First-principles data

formula  case  method  remark  result
otherwise H-covered Si(001)-2×1  reaction Cl* + H* → HCl(g) (recombinative desorption) at neighbouring atoms of two dimers in one row (Si-Cl and Ge-H), 2.36 nm² cell  HSE06-D3(BJ)//r2SCAN+rVV10  not checked against measurements  reaction energy including product desorption 2.87 eV; reaction energy with products still adsorbed 2.63 eV; product desorption energy 0.24 eV
TiN(111), with a full layer of O in the places of the next N, and H on one O in three  reaction O-H* + MoOCl4 → O-MoCl4(OH)*, 0.93 nm² cell  rev-vdW-DF2//r2SCAN+rVV10  not checked against measurements  reaction energy to the adsorbed products, relative to the separated reactants -0.96 eV
hydroxylated monoclinic ZrO2(-111), with 4.5 bridging OH per nm²  reaction O-H* + (O)2Zr(NMe2)2* → (O)3Zr(NMe2)* + HNMe2 (later ligand exchange; following O-H* + Zr(NMe2)4 → O-Zr(NMe2)3* + HNMe2 and then O-H* + O-Zr(NMe2)3* → (O)2Zr(NMe2)2* + HNMe2; the grafted Zr is bonded to four O of the surface), 1.33 nm² cell  r2SCAN+rVV10  not checked against measurements; the initial surface has a lower form  reaction energy to separated products at the most favorable site found 0.75 eV
reaction Zn(N(CH3)2)(C2H5)* → Zn(C2H5)* + N(CH3)2* on Mo(110)  -  r2SCAN+rVV10//rev-vdW-DF2  this method puts whole depositions too far uphill  reaction energy E_rxn, non-interacting separate adsorbates -0.45 eV
clean Ru(0001)  reaction Pt(MeCp)Me3 → Pt(MeCp)Me2* + Me* (dissociative adsorption), in-plane supercell area 1.01 nm²  RPBE//r2SCAN+rVV10  not checked against measurements; the path was followed in a higher electronic state  overall reaction energy, from the separated reactants to the product 0.67 eV
the reaction CpH* → (Cp)* + H* on Al/Ir-terminated IrAl(110)  -  RPBE//rev-vdW-DF2  not checked against measurements  reaction energy E_rxn, non-interacting separate adsorbates 0.18 eV
conversion of surface-bound cyclo[CCH(O)CH2CH2CCHCH2CH2] to cyclo[CCH(O)CH2CH2CCHCH2CH] by O adatoms, with OH* as co-product, on Rh(211)  -  rev-vdW-DF2  not checked against measurements  reaction energy E_rxn, non-interacting separate adsorbates -0.64 eV
elementary step HCHO* + * → CH2* + O* on tetragonal WSi2(112) with Si termination  -  RPBE//rev-vdW-DF2  not checked against measurements; the surface itself rearranges  reaction energy E_rxn, non-interacting separate adsorbates -0.73 eV
CH3NC(CH3)NCH2* + O* -> CH3NC(CH3)NCH* + OH* on Ir (111)  -  RPBE//rev-vdW-DF2  not checked against measurements  reaction energy E_rxn, non-interacting separate adsorbates 0.36 eV
the reaction SiH3CH3* → CH3* + SiH3* on Si-terminated NbSi2(10-12)  -  rev-vdW-DF2  not checked against measurements  reaction energy E_rxn, non-interacting separate adsorbates -0.40 eV
reaction Co(EtCp)* + H* → Co* + EtCpH* on Co(0001)  EtCpH: 1-ethylcyclopentadiene  RPBE//rev-vdW-DF2  this method puts whole depositions too far uphill  reaction energy E_rxn, non-interacting separate adsorbates 1.36 eV
loss of one N atom from adsorbed CH2N to the W(110) surface, leaving CH2* and N*  -  r2SCAN+rVV10//rev-vdW-DF2  not checked against measurements  reaction energy E_rxn, non-interacting separate adsorbates -0.96 eV
clean Cu(111)  reaction [C5H7O2]* + Ta(NMe2)5 → NMe2* + [C5H7O2]Ta(NMe2)4* (Ta(NMe2)5 = pentakis(dimethylamido)tantalum) at a full inhibitor layer of acetylacetone (enol) (bound by Hacac → C5H7O2* + ½ H2; 2.7 per nm²), in-plane cell area 1.48 nm²  rev-vdW-DF2//r2SCAN+rVV10  not checked against measurements; a product has no bond to the surface, and might desorb  reaction energy to the adsorbed products, relative to the separated reactants -1.09 eV
(2×1)-reconstructed Si(100) carrying one F on every dimer atom  etch step (*Si)SiF3 + F2(g) → *SiF + SiF4(g) (F2 breaking the last Si-Si back bond; once the site has reacted with 2 F2), 1.18 nm² slab cell  r2SCAN+rVV10  not checked against measurements  reaction energy ΔE = E(separated products) − E(separated reactants) -7.78 eV
otherwise H-terminated 4H-SiC(000-1) with bilayer steps  reaction H(g) + F* → HF(g) (abstraction by a radical) at a surface Si atom at a step's edge, with an H-terminated Si neighbour, 2.62 nm² supercell  rev-vdW-DF2//r2SCAN+rVV10  not checked against measurements  net reaction energy including product desorption, from separated reactants to separated products 0.50 eV
C2H4 fragmentation from the adsorbed state to give 2 CH2* on Si-terminated, (210)-oriented TiSi (cell edges b < c < a)  -  RPBE//rev-vdW-DF2  not checked against measurements  reaction energy E_rxn, non-interacting separate adsorbates -0.13 eV
methylated amorphous SiO2 (a model of SiOCH), with 2.8 Si-CH3 and 1.4 OH per nm², carrying the product of O-H* + Ru(dmbd)(CO)3 → O-Ru(CO)3(dmbd·H)*  reaction Ru(CO)3(dmbd·H)* + H2 → RuH(CO)3* + dmbd·H2, in-plane cell area 1.45 nm²  r2SCAN+rVV10  not checked against measurements; one patch of a glass that a learned potential made; the slab may have a lower form  reaction energy to the adsorbed products, relative to the separated reactants 0.09 eV; net reaction energy with reactants and products at infinite separation 0.89 eV; by-product desorption energy 0.79 eV
bare bixbyite In2O3(111)  ligand transfer O* + SiF4 → O-SiF3* + F*, which hands F to a top In atom (originally bonded to 5 O), 1.78 nm² cell  HSE06-D3(BJ)//r2SCAN+rVV10  not checked against measurements; the ligand ends on another atom  reaction energy ΔE_r from the isolated reactants to the product -1.53 eV
SiCl2* → SiCl* + Cl* on the Si-terminated C54-TiSi2(111) surface  -  optB88-vdW//rev-vdW-DF2  not checked against measurements  reaction energy E_rxn, non-interacting separate adsorbates 0.22 eV
CNH* → NH* + C* on Si-terminated Mo3Si(110)  -  optB88-vdW//rev-vdW-DF2  not checked against measurements  reaction energy E_rxn, non-interacting separate adsorbates 0.03 eV
the reaction Ir(acac)(CO)* → Ir(acac)* + CO* on Si-terminated IrSi(011) (axes b < a < c)  acac: acetylacetonate  RPBE//rev-vdW-DF2  this method puts whole depositions too far uphill  reaction energy E_rxn, non-interacting separate adsorbates 0.81 eV
conversion of Ta(NH3)Br* to Ta(HBr)(NH2)* on N-terminated ε-TaN(10-11)  -  rev-vdW-DF2  this method puts whole depositions too far uphill  reaction energy E_rxn, non-interacting separate adsorbates 1.46 eV
reaction Hf(N(CH3)2)2* → Hf(N(CH3)2)* + N(CH3)2* on Si-terminated HfSi(210) (axes b < c < a)  -  r2SCAN+rVV10//rev-vdW-DF2  this method puts whole depositions too far uphill  reaction energy E_rxn, non-interacting separate adsorbates 1.24 eV
chlorinated rutile TiO2(110) (2.6 terminal Cl/nm², 2.6 bridging Cl/nm²)  etch step *TiCl + HCl(g) → *TiCl-Cl + H (on 1 O) (HCl splitting its H-Cl bond), 1.15 nm² slab cell  r2SCAN+rVV10  not checked against measurements; includes the strain of a crowded layer; other bonds change too; sensitive to the slab's thickness; the product isn't quite the equation's  reaction energy ΔE_r from the isolated reactants to the product -1.07 eV
hexagonal MoSi2(10-11) surface reaction MoCl4(ad) + H(ad) → MoCl3(ad) + HCl(ad) (Si termination)  -  r2SCAN+rVV10//rev-vdW-DF2  this method puts whole depositions too far uphill; the surface itself rearranges  reaction energy E_rxn, non-interacting separate adsorbates 0.70 eV
bond scission of adsorbed CH3C(C)CH that gives CH3CC* and CH* on the Al-terminated (100) surface of RuAl  -  optB88-vdW//rev-vdW-DF2  not checked against measurements  reaction energy E_rxn, non-interacting separate adsorbates 1.03 eV
formation of MoBr* and N* from MoNBr* on the Mo/N-terminated β-Mo2N(001) slab  -  RPBE//rev-vdW-DF2  this method puts whole depositions too far uphill  reaction energy E_rxn, non-interacting separate adsorbates 0.47 eV
CHCC* → CHC* + C* on Al/Sc-terminated Al3Sc(111)  -  r2SCAN+rVV10//rev-vdW-DF2  not checked against measurements; an adsorbed atom has sunk below the surface  reaction energy E_rxn, non-interacting separate adsorbates 0.00 eV
H-free a-SiO_xC_y with 9 at.% C (cell composition Si42C10O64)  reaction Si-O + NH3 → Si-NH2 + H-O of one molecule with one Si-O bond, lowest identified by screening such bonds  PBE0-D3(BJ) on r2SCAN+rVV10 geometries  the same calculation in r2SCAN+rVV10 missed its lab check on reaction energies; the glass is a bond-switching model  reaction energy relative to the gas-phase molecule and the pristine glass (negative = exothermic) -1.26 eV
the reaction SiH2N(CH3)2* → N(CH3)2* + SiH2* on Ni/Si-terminated NiSi(111)  -  rev-vdW-DF2  not checked against measurements  reaction energy E_rxn, non-interacting separate adsorbates 0.06 eV
the reaction SiCl* + H* → HCl* + Si* on Co/Si-terminated CoSi(100)  -  RPBE//rev-vdW-DF2  not checked against measurements  reaction energy E_rxn, non-interacting separate adsorbates 0.86 eV
reaction Al(Cp)* → Al* + (Cp)* on Al-terminated θ-CuAl2(001) precovered with 10.9 Al per nm²  slab cell with a surface area of 1.46 nm²  RPBE//rev-vdW-DF2  this method puts whole depositions too far uphill; the surface itself rearranges; an adsorbed state may be short-lived  reaction energy E_rxn, non-interacting separate adsorbates 0.04 eV